According to RPBE on rescaled rev-vdW-DF2 geometries, the Al-terminated NiAl(100) surface with one Al atom at 5.7 Å depth replaced by Cl (remark: the same calculation in rev-vdW-DF2 missed its lab check on pure metals; the clean slab may be magnetic) has a substitution energy (Cl taken from gaseous HCl minus ½ H2, Al returned to solid Al) of 4.97 eV.
At the r2SCAN meta-GGA level, SiGe (F-43m) with 6.25% of the Si atoms replaced by Sb (1.5×10²¹ cm⁻³) (alloy with chemical order, periodic uncharged dopants, r2SCAN-optimized lattice of the undoped material, site-symmetry group -43m) (remark: not checked against measurements) shows a mean nearest-neighbor distance of Sb of 2.614 Å, a displacement of Sb from the lattice site of 0.00 Å and a mean nearest-neighbor distance of the replaced atom in the undoped host of 2.402 Å.
At the rev-vdW-DF2//r²SCAN+rVV10 level, the reaction N-H* + ZnEt2 → N-ZnEt* + C2H6 (first ligand exchange) on β-Si3N4(0001) terminated with 6.0 NH2 and 6.0 NH groups per nm² (slab model with a 1.50 nm² lateral cell) (remark: r2SCAN+rVV10 missed its lab check on barriers) shows an activation barrier (from the adsorbed state) of 1.24 eV, a transition-state energy (relative to the separated reactants) of 0.72 eV, a reverse barrier (from the adsorbed products) of 1.78 eV and an overall barrier (largest rise from any state to a later one, desorption included) of 1.24 eV.
According to PBE0-D3(BJ)//ωB97X-D3(BJ), gaseous Ru(CO)2(CNMe) (name: dicarbonyl(methyl isocyanide)ruthenium) has an electronic energy of the triplet relative to the singlet of 0.33 eV.
At the r²SCAN+rVV10//rev-vdW-DF2 level, CH3Cl/PtSi(011), Si-terminated, axes b < a < c (remark: the same calculation in rev-vdW-DF2 missed its lab check on binding energies) shows a harmonic free energy of adsorption at 10 Pa (200 °C) of 0.62 eV, a harmonic free energy of adsorption at 10 Pa (300 °C) of 0.82 eV and a harmonic free energy of adsorption at 10 Pa (400 °C) of 1.02 eV.
According to rev-vdW-DF2, the band of the O-H stretch of weakly hydrogen-bonded OH bonded to Si (one mode per cell) at the reacting site after the step O-H* + Si(nPr)Cl3 → O-Si(nPr)Cl2* + HCl on amorphous SiO2 with a surface OH density of 4.1 nm⁻² (computational cell 1.5 nm² in area) (remark: not checked against measurements; one small patch, and a learned potential made the glass; the product may have lower forms) has an infrared intensity (per cell, field normal to the surface) of 15 km/mol.
At the transition-state theory on r²SCAN+rVV10 level, AlCl3 adsorbed on a full inhibitor layer of (dimethylamino)trimethylsilane (bound by SiMe3(NMe2) → SiC5H14N* + ½ H2; 2.0 per nm²), less one molecule per cell, on bare tungsten(110) (1.48 nm² supercell, gas pressure 10 Pa) (remark: not checked against measurements; with estimated vibrations) shows a log10 of the equilibrium fractional coverage by the intact molecule, ignoring reactions (250 °C) of 0.0.
At the HSE06-D3(BJ)//r²SCAN+rVV10 level, the reaction O-H* + SiMe2(nBu)(NMe2) → O-SiMe2(nBu)* + HNMe2 (SiMe2(nBu)(NMe2) = butyl(dimethylamino)dimethylsilane) on a-HfO2 (6.7 OH/nm²) (1.19 nm² of surface per supercell) (remark: r2SCAN+rVV10 missed its lab check on barriers; crowded by its periodic images; one patch of a glass that a learned potential made) shows an activation barrier (from the adsorbed state) of 1.21 eV.
At the DFT (PBEsol) level, the step along [1-11] on the (110) surface of MoSi2 (C11b structure, unreconstructed, one layer high, from the vicinal (3 2 -1) surface with terraces 9.8 Å wide, lowest-energy edge termination in PBEsol at midway chemical potentials, whose least coordinated atom is Si with 5 neighbours, stoichiometric, mean over the Si atoms with 8 neighbours within 3.13 Å) shows an outward displacement from the bulk site (normal to the vicinal surface) of -0.03 Å and a mean change in its bond lengths from the bulk of -0.5 %.
According to r²SCAN ΔSCF on r²SCAN+rVV10 geometries, an O atom (in C6H15O3Si; bonded to C and Si; one of 2 alike) of reacted Si(OEt)4 (split into C6H15O3Si (on Si) and C2H5O (on Si)) on clean Si(100)-p(2×2) with buckled dimers (θ = 0.85 nm⁻²) (remark: its lab check passed, but had no case like this; other products may be lower) has a core-level O 1s binding energy (from the vacuum level of the adsorbate-free surface, calibrated to one measured line) of 537.84 eV.
According to r2SCAN meta-GGA, an O atom (bonded to 3 In and 1 Zn; 3.19 Å from the defect) at an O vacancy (charge 0; the missing O was bonded to 3 In and 1 Ga; nearest metals In at 2.0 Å, In at 2.1 Å, In at 2.3 Å, Ga at 2.6 Å and In at 3.5 Å) in non-crystalline In–Ga–Zn oxide with [In]:[Ga]:[Zn] = 5:1:3 (remark: such values missed their lab check; a learned potential made the glass; it may ionize in a larger cell) has a quadrupole coupling C_Q of ¹⁷O of 1.68 MHz and a field-gradient asymmetry η of 0.72.
At the ωB97M-V//r²SCAN+rVV10 level, the reaction [C2H5O]* + MoO2Cl2 → Cl* + [C2H5O]MoO2Cl at a full inhibitor layer of ethanol (bound by EtOH + OH* → C2H5O* + H2O; 4.1 per nm²), less one molecule per cell, on amorphous TiO2 with 4.1 OH per nm² (1.46 nm² cell) (remark: not checked against measurements; one patch of a glass that a learned potential made) shows a reaction energy (from the separated reactants to the separated products) of 0.07 eV.
According to BEEF-vdW on rescaled rev-vdW-DF2 geometries, O* on Cu(110) (1.8 O atoms per nm², energetically preferred site) (remark: the same calculation in rev-vdW-DF2 missed its lab check on pure metals) has an adsorption energy (O taken from gaseous H2O minus H2, negative if exothermic) of 0.78 eV.
According to RPBE on r²SCAN geometries, an additional platinum atom in the amorphous Ta36Si14N50 matrix (atom relaxed after insertion at the largest voids, unweighted mean over sites) (remark: the same calculation in r2SCAN missed its lab check; a learned potential made the glass; the glass settled further at some sites; single hops understate the barrier to diffusion) has a barrier of the easiest single hop of 1.03 eV and a solution energy at the easiest hop's saddle (against bulk Pt) of 1.38 eV.
According to HSE06 on r²SCAN geometries, an O atom (bonded to 4 Zn at 1.93 to 2.25 Å) in non-crystalline In–Ga–Zn oxide with [In]:[Ga]:[Zn] = 1:1:4 (quenched sample no. 1, free of defects) (remark: such values missed their lab check; a learned potential made the glass) has a quadrupole coupling C_Q of ¹⁷O of 2.15 MHz.
At the ωB97X-D3(BJ) level, gaseous HOBr (name: hypobromous acid) shows a O-H distance of 0.965 Å, a O-Br distance of 1.815 Å and a Br-O-H angle of 104 degrees.